Simulation summary

Calculations on a (100) slab of Bi₂O₂S in No. 58 (thickness t = 7.6 Å) with DFT (LDA) yield an E_vac − E_VBM of 5.26 eV.
Calculations on a phosphorus dopant on a tellurium site (5-fold site) in CoTaTe₂ in No. 14 (1 out of 16) with DFT (LDA) yield a density of electronic states g(E) within roughly 0.4 eV on either side of the Fermi level of 0.740 states/eV per atom.
Calculations on Mg2Zn3S4Se in Imm2 with DFT (r2SCAN) yield a me* of 0.21 mₑ.
Calculations on the (110) surface of ScZr5Zn4 in P4/mmm (4.6 Å film) with hybrid DFT (HSE06) yield a density of electronic states g(E) within roughly 0.2 eV on either side of the Fermi level of 0.712 states/eV per atom.
With DFT (PBEsol), we obtain for the (100) surface of Al5P2As3 in C2 (17.7 Å film) an electron affinity of 4.38 eV.
With EAM (force field), we obtain for CuAg₂Au₅ in No. 139 a lowest Γ-point phonon frequency excluding acoustic modes (imaginary reported as negative) of 59.30 cm⁻¹.
Calculations on a (10-11) slab of Ni₆Nb₂Ta₅ in No. 166 (thickness t = 8.3 Å) with HISS yield a work function φ of 4.31 eV.
Calculations on Sr₂TeH₂ in No. 139 with DFT (r2SCAN) yield a theoretical widest gap in the density of states around EF of 2.074 eV and a theoretical electronic gap between occupied and empty levels of 2.074 eV.
Calculations on a (110) slab of ordered InP₀.₅Sb₀.₅ in No. 38 (thickness t = 3.6 Å) with DFT (LDA) yield a work function φ of 4.59 eV.
With r2SCAN+rVV10, we obtain for a (010) slab of Co₅IrSc₆ in No. 65 (thickness t = 6.6 Å) (remark: doubtful) a magnetization M of 0.23 μB per atom.
Calculations on a (100) slab of Bi₃InTe₄ in No. 139 (thickness t = 6.4 Å) with DFT (PBEsol) yield a work function φ of 3.94 eV.
Calculations on a vanadium dopant on a molybdenum site in CuMo in No. 123 (1 out of 16) with DFT (PBEsol) yield a substitutional energy of -0.28 eV.